ωB97M-V//ωB97X-D3(BJ) run on gaseous Mo(NtBu)Me, name: (tert-butylimido)(methyl)molybdenum finished: molybdenum 5s content of the orbital containing the added electron in the relaxed negative ion = 60 %, molybdenum 4d content of the orbital containing the added electron in the relaxed negative ion = 34 %, RMS orbital radius of the additional electron in the relaxed negative ion = 2.2 angstrom
HISS + transition-state theory with a kT/h prefactor run on regular silicon-silicon bond near the interface of SiO2 on Si0.75Ge0.25(001) biaxially strained to match silicon, 1.6 Å into the Si0.75Ge0.25 from interface 1, total charge 0, reaction: Si-Si + NH3 → Si-NH2 + H-Si (remark: one path at one site in one model; the bonds that change differ from those named; the start differs between HSE06 and r2SCAN; not checked against measurements) finished: common logarithm of the forward rate coefficient in s⁻¹, with zero-point correction, at 125 °C = -20.0, common logarithm of the forward rate coefficient in s⁻¹, with zero-point correction, at 400 °C = -6.3
LAK on r2SCAN geometries run on amorphous In-Ga-Zn oxide (In:Ga:Zn = 1:2:1), Zn atom (bonded to 5 O; 3.44 Å from the defect) at an O vacancy holding one H (charge +1; as H on metal; the missing O was bonded to 1 In, 2 Ga and 1 Zn; nearest metals Zn at 1.9 Å, In at 2.0 Å, Ga at 2.4 Å, Ga at 2.9 Å and Ga at 3.2 Å) (remark: such values missed their lab check; a learned potential made the glass; includes a lasting rearrangement of the glass; the sign means little, as η is near 1) finished: electric quadrupole interaction constant C_Q(⁶⁷Zn) = -16.4 MHz
HSE06-D3(BJ)//r2SCAN+rVV10 run on HfO2(-111) (monoclinic, chlorinated surface, 9.2 Cl/nm²), reaction Hf* + 4 Cl* + C2H6(g) → Hf vacancy + HfCl3(C2H5)(g) + HCl(g) at a top Hf atom (originally bonded to 4 O and 3 Cl), 1.31 nm² supercell (remark: r2SCAN+rVV10 missed its lab check on which materials etch; includes the strain of a crowded layer; may include a rearrangement of the surface) finished: total reaction energy per atom removed = 3.96 eV